r²SCAN+SOC predicts that valence-band holes in chalcopyrite LiInTe2 (I-42d, no. 122) has a Seebeck coefficient at 300 K and a carrier concentration of 1e+18 cm⁻³ of 472 uV/K, a Seebeck coefficient at 300 K and a carrier concentration of 1e+19 cm⁻³ of 285 uV/K, a Seebeck coefficient at 300 K and a carrier concentration of 1e+20 cm⁻³ of 132 uV/K and a Seebeck coefficient at 300 K and a carrier concentration of 1e+21 cm⁻³ of 40 uV/K.
r2SCAN gives Ca3Ta2O8 (C2/c) a cohesion energy calculated with SO coupling of 6.66 eV atom⁻¹.
r2SCAN gives double perovskite Sr2YTaO6 an εs of 26.4. Measurements on Sr(Y0.5Ta0.5)O3 (alloy, perovskite) find a static permittivity of 28 (ceramic, microwave frequency).
r2SCAN gives Cu2GaAlS4 (I-42m) a minimum Al–S interatomic distance of 2.28 Å, a minimum Cu–S interatomic distance of 2.29 Å and a minimum Ga–S interatomic distance of 2.30 Å.